Computed values

crystal, space group, functional, result
Ca2Rh2Ga3Sn, No. 8, r2SCAN, interband ε2 (0.5 eV) 48; interband ε2 (0.75 eV) 33; interband ε2 (1 eV) 27; interband ε2 (1.25 eV) 24; interband ε2 (1.5 eV) 19; interband ε2 (2 eV) 10
Ruddlesden-Popper Sr3Co2O7, -, r²SCAN+U, interband ε2 (3 eV) 3.1; interband ε2 (5 eV) 1.2
BaCaSn4, No. 216, r2SCAN, interband ε2 (3 eV) 11; interband ε2 (5 eV) 4.8
Hf2PtGe2, No. 12, r2SCAN, interband ε2 (0.5 eV) 40; interband ε2 (0.75 eV) 40; interband ε2 (1 eV) 36; interband ε2 (1.25 eV) 26; interband ε2 (1.5 eV) 24; interband ε2 (2 eV) 20
BaPd2Zn2, I4/mmm, r2SCAN, interband ε2 (3 eV) 7.8; interband ε2 (5 eV) 4.7
ZrCuGaAl, No. 47, r2SCAN, interband ε2 (3 eV) 16; interband ε2 (5 eV) 12
Sr2Pd4GeBi3, P-4m2, r2SCAN, interband ε2 (0.5 eV) 75; interband ε2 (0.75 eV) 45; interband ε2 (1 eV) 24; interband ε2 (1.25 eV) 20; interband ε2 (1.5 eV) 15; interband ε2 (2 eV) 6.7
La4CuGa, No. 11, r2SCAN, interband ε2 (3 eV) 10; interband ε2 (5 eV) 5.3